First-principles data

crystal  symmetry  case  method  remark  result
a free-standing (110) film of 10 cation layers cut from rock salt (Fm-3m) MgO  -  2×2 cell, with 1 × (O replaced by 2 F) on each face per 50 Å² cell  r2SCAN+rVV10  not checked against measurements  surface relaxation of the metal-layer spacing d_1,2 compared with the bulk crystal (first layer outermost, mean of both surfaces) -6.7 %; surface relaxation of the metal-layer spacing d_2,3 compared with the bulk crystal (first layer outermost, mean of both surfaces) 3.3 %; surface relaxation of the metal-layer spacing d_3,4 compared with the bulk crystal (first layer outermost, mean of both surfaces) -1.0 %; surface relaxation of the metal-layer spacing d_4,5 compared with the bulk crystal (first layer outermost, mean of both surfaces) 0.5 %; surface relaxation of the metal-layer spacing d_5,6 compared with the bulk crystal (first layer outermost, mean of both surfaces) -0.2 %
a-Si₃N₄ surface bearing 4.3 NH₂ groups and 4.3 NH groups per nm²  -  reaction N-H* + Hf(NMe2)4 → N-Hf(NMe2)3* + HNMe2 (Hf(NMe2)4 = tetrakis(dimethylamido)hafnium) at a full inhibitor layer of butanoic acid (bound by nPrCOOH + NH2* → C4H7O2* + NH3; 4.3 per nm²), less one molecule per cell,, lateral cell area: 1.16 nm²  optB88-vdW//r2SCAN+rVV10  not checked against measurements; an unconfirmed saddle; its edge-sharing tetrahedra may be unusually reactive; one patch of a glass that a learned potential made; the slab has a lower form  transition-state energy relative to the separated reactants 1.09 eV; Ea from the adsorbed state 2.07 eV; transition-state energy difference between the inhibited and uninhibited surfaces (inhibited − uninhibited, each at its best site) 2.03 eV
an adlayer of C6H6 on Mo/N-terminated β-Mo2N(001)  -  1.08 nm² cell  rev-vdW-DF2  a forced packing, past saturation  Φ at 4.6 adsorbates per nm² 3.51 eV; average Bader charge per adsorbate at a coverage of 4.6 nm⁻² -0.53 e
aqueous cleavage of the B-N bond of B(OH)2-NHBH2 (a cluster model of boron nitride) by HF with H3O⁺  -  associative mechanism, 3 additional explicit waters, preformed etchant complex at 1 mol/L  ωB97M-V/SMD//B3LYP-D4  this method missed its lab check  gas-phase electronic contribution to ΔG‡ at 25 °C -16.5 kJ mol⁻¹; continuum solvation correction ΔΔG_solv to the free-energy barrier at 25 °C 16.7 kJ mol⁻¹; ZPE contribution to ΔG‡ at 25 °C 7.5 kJ mol⁻¹; thermal enthalpy contribution to the Gibbs free energy of activation at 25 °C -0.2 kJ mol⁻¹; −TΔS contribution to ΔG‡ at 25 °C 52.1 kJ mol⁻¹
bare α-Al2O3(0001)  -  O atom (bonded to C and Si, and to Al of the surface) of intact adsorbed Si(OEt)4, coverage 0.73 per nm²  PBEsol ΔSCF on r2SCAN+rVV10 geometries  its lab check passed, but had no case like this  EB(O 1s) (adsorbate-free surface E_vac = 0, calibrated to one experimental line) 538.99 eV; XPS chemical shift of O 1s from the substrate component 3.53 eV
a Si dangling bond (backed by three C) near the interface of Al2O3 on 4H-SiC(0001)  -  0.8 Å into the 4H-SiC from interface 1, the Si face, (0001), of 4H-SiC against Al2O3, total charge 0, reaction: Si• + HF → Si-F + H  r2SCAN+rVV10  one path at one site in one model; not checked against measurements  initial-state energy relative to the isolated neutral dangling bond and gas-phase HF -0.63 eV; final-state energy relative to the isolated neutral dangling bond and gas-phase HF -0.50 eV; energy of the separated products relative to the separated reactants -0.83 eV
reduced-density amorphous InGaZnO₄ (ρ = 5.24 g cm⁻³)  -  O atom (bonded to 2 Ga and 2 Zn; 3.83 Å from the defect) at an O vacancy holding one H (charge +1; as H on metal; the missing O was bonded to 2 In and 2 Zn; nearest metals In at 2.0 Å, Zn at 2.2 Å, In at 2.2 Å, Zn at 2.3 Å and Ga at 3.4 Å)  HSE06 on r2SCAN geometries  such values missed their lab check; a learned potential made the glass; the sign means little, as η is near 1  ¹⁷O quadrupole coupling C_Q (eQV_zz/h) 3.18 MHz
quartz (silica)  P3₂21  O-site F paired with Si-site Ge, charge -1, atom: F with 1 Si at 1.69 Å, part of the defect  HSE06 ΔSCF on r2SCAN geometries  such values missed their lab check, which had only other elements  F 1s core-level binding energy shift relative to substitutional F on the O site in charge state +1 -6.67 eV
Si(111), with one H on each top Si atom  -  band of the N-C stretch of CH3 bonded to N (mixed with the C-C stretch of CH3 bonded to C; 3 modes per cell) at the reacting site after the step Si-H* + Hf(NEtMe)4 → Si-Hf(NEtMe)3* + HNEtMe, 1.2 nm² cell  PBEsol  the product may have lower forms  average length of the bonds undergoing the stretching vibration 1.449 Å
Ni2Si  Pnma  free-standing 0.47 nm diameter [010] nanowire, 6 atoms per repeat, as Ni4Si2, 300 K, current along the wire  RPBE on rescaled r2SCAN geometries  not checked against measurements  ballistic Landauer conductance 4.00 G₀; ballistic conductance per unit cross-sectional area 1.72 ×10¹⁵ S/m²; area-normalized ballistic conductance relative to bulk 2.67; electrical conductivity normalized to the bulk value for the same constant relaxation time 3.93
fragmentation of gaseous HSCH₂CH₂SH into CH₂CH₂SH and SH⁻ upon electron capture  -  parent molecule: 1,2-ethanedithiol  PBE0-D3(BJ)//ωB97X-D3(BJ)  not checked against measurements  Eth (thermochemical, 0 K) 0.87 eV
monoclinic (P21/c) HfO2 with La on 12.5% of the cation sites, Ce on 6.25% of the cation sites and compensating vacancies on 3.12% of the O sites  -  stress-free, one quasi-random Hf26La4Ce2O62 cell  r2SCAN+rVV10  not checked against measurements  shortest lattice parameter of the pseudocubic cell 5.172 Å; length of the middle pseudocubic axis 5.259 Å; longest pseudocubic axis 5.347 Å
monoclinic HfO2  P21/c  interstitial N, net spin 0 μB at charge +1 and 1 μB at charge 0, in a metastable form at charge +1  DD-r2SCAN  a lower electronic state was found; one vibration describes it poorly; such values missed their lab check  Huang–Rhys factor on the q = +1 potential energy surface, starting from the q = 0 structure 48; ħΩ (charge +1, +1/0 configuration coordinate) 42 meV; ħΩ (charge 0, +1/0 configuration coordinate) 32 meV
Au + Tl system (two neutral atoms in free space)  -  energies in the center-of-mass system, collision at zero impact parameter, lowest state found  scalar-relativistic PBE0  not checked against measurements  r_min(E = 300 eV) 1.060 Å; r_min(E = 1000 eV) 0.803 Å; r_min(E = 3000 eV) 0.602 Å
orthorhombic diruthenium phosphide  Pnma  after r2SCAN structural relaxation, unit cell with b < a < c  r2SCAN + spin-orbit coupling + Boltzmann transport with a constant mean free path  the same calculation in r2SCAN missed its lab check  apparent carrier concentration from the magnitude of the mean Hall coefficient at 295 K 3.39 ×10²² cm⁻³; Hall-effect mobility at 295 K per nm of carrier mean free path 0.810 cm²/(V s)
bixbyite indium oxide  Ia3̄  In-site Fe, charge +2, spin 3/2, on the In site with 6 O at a mean 2.18 Å, about S6 symmetry, nucleus: In with 6 O at 2.10 to 2.33 Å, 3.33 Å from the atom with the most spin, mean of 6 alike  r2SCAN on HSE06 geometries  the isotropic part lacks core polarization  A_iso(¹¹⁵In) 12.2 MHz; axial hyperfine parameter b for indium-115 (with A∥ = a + 2b) 1.87 MHz